First-principles data

We ran r2SCAN on SiGe in #12 and found that its lowest optical phonon at the zone centre (negative if imaginary) is 81.49 cm⁻¹, its mean lattice thermal conductivity at 300 K is 58.15 W/(m K) and its mean lattice thermal conductivity at 300 K with a single isotope of each element is 66.53 W/(m K).